Computed values

Formula & Space group & System & Theory & Remark & Result \\
\hline
F⁺ fragment ion production via e⁻ + SnFCl$_3$ → SnCl$_3$ + F⁺ + 2e⁻ in the gas phase & - & - & ωB97M-V//ωB97X-D3(BJ) & not checked against measurements & thermochemical threshold at 0 K 22.03 eV \\
polar orthorhombic (Pca21) ZrO2 with Sc on 6.25% of the cation sites and Ta on 6.25% of the cation sites & - & stress-free, one quasi-random Zr28Sc2Ta2O64 cell, uniform polarization reversal with oxygen crossing the cation planes, through Pbcm & DFT-LDA & the same calculation in r2SCAN+rVV10 missed its lab check; real films switch at far lower fields & intrinsic coercive field from the maximum slope of the switching path, forward 14.7 MV/cm; intrinsic switching field from the maximum slope of the energy path, backward 14.7 MV/cm \\
Sc_Al substitutional defect at the Al$_3$Sc(111)/Ru(0001) coincidence-lattice interface & - & one antisite atom per 0.87 nm², matched at 3:13 surface cells, rotated by 16.1°, Ru strained by 2.7% and 2.7% & r2SCAN meta-GGA & not checked against measurements; an idealized interface, with no sites tried inside the Ru; the conductor would break within itself first & free-surface segregation energy of an antisite atom from a substitutional site in bulk Al$_3$Sc to the Al$_3$Sc fracture surface (negative if bound) -0.67 eV \\
a free-standing (100) film of 6 cation layers cut from monoclinic (P21/c) HfO2 & - & with 2 HF taken up on each face per 27 Å² cell & r²SCAN+rVV10 & not checked against measurements & surface stress σ$_s$ parallel to the 5.18 Å side of the cell (+ tensile, − compressive) -0.53 N/m; tension-positive surface stress at right angles to the cell's 5.18 Å side 0.96 N/m; shear surface stress along the 5.18 Å cell edge (absolute value) 0.00 N/m \\
amorphous Si3N4 with 4.3 NH2 and 4.3 NH per nm² & - & reaction RuO4 → RuO4* (in which the surface's Si-N bond parts) at a full inhibitor layer of hexafluoroacetylacetone (enol) (bound by Hhfac + NH2* → C5HO2F6* + NH3; 1.7 per nm²), less one molecule per cell,, 1.16 nm² cell, gas at 10 Pa & transition-state theory on optB88-vdW//r²SCAN+rVV10 & not checked against measurements; a structure isn't fully relaxed; from a constrained structure, not a true saddle; its edge-sharing tetrahedra may be unusually reactive; one patch of a glass that a learned potential made; the final products' energy is unknown; the slab has a lower form; with estimated vibrations & log10(net TOF / s⁻¹) at 150 °C, without competing reactions -31.1; log10(net TOF / s⁻¹) at 250 °C, without competing reactions -25.0; log10(net TOF / s⁻¹) at 350 °C, without competing reactions -20.8 \\
pyrrole adsorbed on amorphous SiO2 with 2.1 OSiMe3 and 2.1 OH per nm² & - & coverage 0.69 per nm², intact & rev-vdW-DF2//r²SCAN+rVV10 & not checked against measurements; distant slab atoms move, so it may depend on the cell's size; one small patch, and a learned potential made the glass; the surface is metastable, as it has a lower form & E$_{ads}$ (negative for stable adsorption) -0.52 eV \\
F-covered monoclinic ZrO$_2$($\bar{1}$11), 18.0 F atoms/nm² & - & reaction Zr* + 4 F* + 2 NH3(g) → Zr vacancy + ZrF4(NH3)2(g) at a top Zr atom (originally bonded to already come out onto the surface, 6.4 Å from its site, and has 6 F), in a rebuilt form of the surface, 1.33 nm² cell & HSE06-D3(BJ)//r²SCAN+rVV10 & not checked against measurements; the surface has many rebuilt forms, and lower ones may exist; the surface is metastable, as it has a lower form & ΔE$_{overall}$ per atom removed 0.67 eV \\
Mo3Si & Pm-3n & W on Mo's site & RPBE & not checked against measurements & relative formation energy of W (most stable site = 0) under extreme Mo-rich conditions, at which a native defect forms at no energy cost 0.37 eV; relative formation energy of W (most stable site = 0) under extreme Si-rich conditions, at which a native defect forms at no energy cost 0.00 eV; E$_f$ − E$_f$,min for W sites at mid-range chemical potentials 0.00 eV \\
Cu_Ga defect near the interface between amorphous Al$_2$O$_3$ and the amorphous InGaZnO$_4$ beneath it & - & 1.9 Å into the amorphous InGaZnO4 from interface 1 & HISS & one site in one model; includes a wider rearrangement of the stack; its depth differs with its charge; the same calculation in HSE06 missed its lab check & trap energy E$_T$ − E$_V$ for the +2/0 transition, with respect to the a-InGaZnO$_4$ valence band 1.80 eV \\
fluorinated monoclinic ZrO2(-111), with 18.0 F per nm² & - & etch step *ZrF5 + HCl(g) → *ZrF5-Cl + H (on 1 O) (HCl splitting its H-Cl bond), 1.33 nm² cell & r²SCAN+rVV10 & the surface is metastable, as it has a lower form & calculated E$_g$ of the thin slab before reaction, surface states included 4.71 eV; calculated thin-slab band gap including surface states at the transition state 3.90 eV \\
product complex for the gas-phase protonolysis reaction RhCl₃ + HI → RhCl₂I + HCl & - & spin singlet & PW6B95-D3(BJ)//ωB97X-D3(BJ) & not checked against measurements; a ground state's spin is unsure & enthalpy change from the free reactants at 298 K -102.4 kJ mol⁻¹ \\
a-InGaO (In:Ga = 1:1) & - & O atom (neighbours Ga at 1.84 Å (which has 4 O), Ga at 1.88 Å (5 O), In at 2.24 Å (5 O); 3.86 Å from the defect) at an O vacancy (charge +2; the missing O was bonded to 2 In and 1 Ga; nearest metals In at 2.1 Å, In at 2.7 Å, Ga at 3.0 Å, Ga at 3.1 Å and Ga at 3.2 Å) & HSE06 ΔSCF on r²SCAN geometries & not checked against measurements; a learned potential made the glass; includes a lasting rearrangement of the glass; without the cell's charged background, about 0.2 eV higher per unit of positive charge & O 1s BE shift vs. mean O BE of the defect-free film -0.02 eV \\
Li$_2$BaSi & Pmmn & r2SCAN structure, axes a < c < b & PBEsol + Boltzmann transport with a constant mean free path & not checked against measurements & [ρ(B) − ρ(0)]/ρ(0) (orbital, B ⊥ J, mean of three axes, Bλ = 100 T nm) 1.6 %; [ρ(B) − ρ(0)]/ρ(0) (orbital, B ⊥ J, mean of three axes, Bλ = 1000 T nm) 71 %; longitudinal orbital MR (three-axis average, field × mean free path = 100 T nm) 0.47 %; longitudinal orbital MR (three-axis average, field × mean free path = 1000 T nm) 6.3 % \\
tetragonal GeO$_2$ & - & Al substitutional on Ge (Al$_{Ge}$), charge 0, spin 1/2, about Cs symmetry, nucleus: Ge with 6 O at 1.83 to 2.02 Å, 2.02 Å from the atom with the most spin & r²SCAN on HSE06 geometries & the isotropic part lacks core polarization & ⁷³Ge Fermi contact hyperfine interaction 5.58 MHz; ⁷³Ge anisotropic hf coupling A$_{aniso}$ (A∥ = A$_{iso}$ + 2A_aniso) 0.17 MHz \\
wurtzite InN & P63mc & F on N's site, charge +2, no free-carrier scattering, 1e20 defects/cm³, 300 K, relaxation-time approximation & HSE06 (partly with r²SCAN force constants) + T-matrix and Boltzmann transport & the same calculation in r2SCAN missed its lab check on dopants that give free carriers; the defect's scattering is probably a little low & 50% accumulation frequency of the lattice thermal conductivity 1.4 THz; phonon MFP at 50% thermal conductivity accumulation 610 nm \\
α-Al$_2$O$_3$ & R$\bar{3}$c & Mg substitutional on Al neighboring the H interstitial (Mg$_{Al}$–H$_{i}$), charge +2, C1 symmetry, local vibrational mode: the 3rd highest of 3, a bend or wag of H across its bond to O & r2SCAN meta-GGA & - & harmonic frequency 1055 1/cm; ω$_{harm}$ (¹⁶O→¹⁸O, one O at 1.00 Å from defect H) 1052 1/cm \\
wurtzite Al$_{0.67}$Sc$_{0.33}$N containing 8.33 at.% lutetium relative to total cations & - & stress-free, one quasi-random Al28Sc16Lu4N48 cell, single domain & HSE06 hybrid DFT & not checked against measurements & stiffness coefficient C11 288 GPa; stiffness coefficient C12 148 GPa; stiffness coefficient C13 134 GPa; stiffness coefficient C33 189 GPa; stiffness coefficient C44 101 GPa \\
polar orthorhombic (Pca21) ZrO2 with Y on 6.25% of the cation sites and compensating vacancies on 1.56% of the O sites, with the dopants filling adjacent cation planes in turn, normal to the polar phase's c axis & - & stress-free, Zr30Y2O63 cell, uniform polarization reversal with oxygen crossing the cation planes, through Pbcm & HSE06 on r²SCAN+rVV10 geometries & - & calculated band gap E$_g$ (at the transition state) 4.47 eV \\
Si(110) covered with hydrogen except at the reacting site & - & band of the wag of SiH2 bonded to Cl and Si (one mode per cell) at the reacting site after the step SiH2Cl2(g) → SiH2Cl* + Cl* (at two bonded surface atoms (bare Si and bare Si)), 1.3 nm² cell & DFT (PBEsol) & not checked against measurements; the product may have lower forms; rough, from few k-points & infrared intensity per cell, sum of the two in-plane polarizations 28 km/mol \\
cubic Y$_2$O$_3$ & - & vacancy on the O sublattice (V$_{O}$), net spin 1 μB at charge +1 and 0 μB at charge 0 & DD-r²SCAN & such values missed their lab check & relaxation energy in charge state +1, from the equilibrium geometry of charge state 0 0.81 eV; Huang-Rhys parameter for charge state +1, from the relaxed geometry of charge state 0 17; ħΩ (charge +1, +1/0 configuration coordinate) 38 meV; relaxation energy in charge state 0, from the equilibrium geometry of charge state +1 0.79 eV; Huang-Rhys parameter for charge state 0, from the relaxed geometry of charge state +1 17; ħΩ (charge 0, +1/0 configuration coordinate) 38 meV \\
(Ca, Ta) co-doped rutile TiO$_2$ with 1 Ca and 2 Ta on Ti sites in 16 formula units & - & lowest arrangement found, stress-free, space group P1, the ideal rutile cell's axes a ≤ b & DFT-LDA & not checked against measurements; the rutile cell can't hold a distortion that may lower it; functionals disagree on how polar it is; undoped rutile TiO2 comes out much too soft; includes local shifts around the defects & mean Ti polar displacement along the a axis 0.012 Å; mean Ti polar displacement along the b axis 0.011 Å; mean polar off-centring of titanium along the c axis 0.021 Å \\
gaseous GeMe2Et & - & name: ethyldimethylgermanium & binary-encounter-Bethe (BEB) theory on Hartree-Fock orbitals with an ωB97M-V threshold & not checked against measurements & total electron ionization (EI) cross-section maximum 15.3 Å²; electron energy at which the ionization cross section peaks 68 eV \\
the reaction Ru(OH)F4* → RuOF4* + H* on Ru(0001) & - & - & r²SCAN+rVV10//rev-vdW-DF2 & the same calculation in rev-vdW-DF2 missed its lab check & E$_{TS}$ − E$_{IS}$, with the adsorbed reactant as initial state 1.08 eV \\
the gas-phase reaction CH3CH2SH + cyclo[OSiH2OSiH2OSiH2] → CH3CH2SSiH2OSiH2OSiH2OH & - & second reactant: a molecular model of a siloxane ring of three Si; surface modeled: silica & r²SCAN-D4//ωB97X-D3(BJ) & not checked against measurements & singlet TS enthalpy relative to isolated reactants (T = 298 K) 117.0 kJ mol⁻¹ \\
unmodified silver (111) & - & ordered monolayer of the phosphonic acid C18H39O3P (R-PO(OH)2 → RPO3H* + ½ H2, R = octadecyl), 3.47 molecules per nm², 1 per cell & BEEF-vdW on rev-vdW-DF2 geometries & not checked against measurements & energy change per molecule on reaction of the gas with the uncoated surface (negative if energy is released) -1.92 eV; WF of the uncoated surface 4.68 eV \\
SiBr* + * → Br* + Si* on W(110), with * a surface site & - & - & harmonic transition-state theory on rev-vdW-DF2 & this method missed its lab check on barriers; the saddle is mainly another motion than the bond's breaking & 200 °C forward rate constant, log10(k/s⁻¹) 9.3; 300 °C forward rate constant, log10(k/s⁻¹) 9.8; 400 °C forward rate constant, log10(k/s⁻¹) 10.1; log10(k$_{rev}$/s⁻¹) at 300 °C, per site at unit coverages 2.4 \\
bare Mo(110) slab & - & reaction Mo(cht)(CO)3 → Mo(cht)(CO)2* + CO* (Mo(cht)(CO)3 = tricarbonyl(cycloheptatriene)molybdenum) at a full inhibitor layer of 3-hexyne (bound by hexyne → C6H9* + ½ H2; 3.3 per nm²), less one molecule per cell,, 1.54 nm² cell & optB88-vdW//r²SCAN+rVV10 & not checked against measurements; a spectator ligand has slipped on or left its metal & E(adsorbed products) − E(separated reactants) -2.51 eV \\
the gas-phase dissociative electron attachment e⁻ + FeBr(CO)3 → FeBr(CO)2⁻ + CO & - & - & PBE0-D3(BJ)//ωB97X-D3(BJ) & not checked against measurements; the double hybrid and the other functionals disagree; a ground state's spin is unsure & thermochemical threshold at 0 K -1.29 eV \\
Co⁺ + Cl dissociation channel of isolated CoCl⁺ & - & - & ωB97M-V//ωB97X-D3(BJ) & not checked against measurements; the double hybrid and the other functionals disagree & ΔE$_{diss}$(0 K) 2.66 eV \\
aqueous cleavage of the Si-Cl bond of Si(OSiH3)(OH)2-Cl (a cluster model of SiO2 with leftover Cl) by water & - & 3 further explicit waters, in pure water, direct path with no adduct & DLPNO-CCSD(T)/CBS//B3LYP-D4 plus ωB97M-V/SMD solvation & this method missed its lab check & Δ‡G at 25 °C (greatest increase from the reactants or any preceding local minimum) 45.8 kJ mol⁻¹; common logarithm of the transition-state theory (TST) rate per bond per second in pure water at 25 °C 4.8 \\
tetragonal BaTiO3 & P4mm & Cr on Ba's site & DD-RSH-CAM & the perfect host is probably unstable at 0 K; this method missed its lab check on levels & zero-phonon line for hole capture in charge state 0 2.57 eV; lattice reorganization energy λ (h⁺ capture, initial q = 0) 1.29 eV; mean phonon energy of the q → q + 1 hole-capture transition with q = 0 66 meV; Huang–Rhys factor S (lower bound, hole capture, q = 0) 19.3; classical barrier for nonradiative hole capture in charge state 0 0.32 eV; emission maximum assuming radiative hole capture by a center of charge 0 1.28 eV \\
amorphous oxide with a metal composition of In:Ga:Zn = 1:3:2 & - & O atom (bonded to 1 Ga and 2 Zn; 2.76 Å from the defect) at an O vacancy holding one H (charge +1; as H on metal; the missing O was bonded to 1 In, 1 Ga and 1 Zn; nearest metals Zn at 1.8 Å, In at 2.2 Å, Ga at 2.7 Å, Zn at 3.3 Å and Zn at 3.7 Å) & r2SCAN meta-GGA & such values missed their lab check; a learned potential made the glass & ¹⁷O quadrupolar coupling constant C_Q 4.03 MHz; asymmetry η$_Q$ of the quadrupole coupling tensor 0.87 \\